DFT results

We ran rev-vdW-DF2 on the reaction Rh(hfac)(CO)2* + O* → Rh(CF3C(O)CC(CF3)O)(CO)2* + OH* on Rh(100) (hfac: hexafluoroacetylacetonate) (remark: this method missed its lab check; the barrier may be too low, as DFT didn't follow the whole path) and found that its barrier height from the separately adsorbed reactants is 1.18 eV.
We ran RPBE//rev-vdW-DF2 on the Langmuir–Hinshelwood step Ru(acac)3* + H* → Ru(acac)2* + Hacac* over Ru(10$\bar{1}$5) (Hacac: acetylacetone (enol), acac: acetylacetonate) (remark: the path may rise further; the barrier may be far too high, as the path may not begin at the reactant's lowest pose; only an estimate, as no saddle converged) and found that its barrier height from the separately adsorbed reactants is 0.49 eV.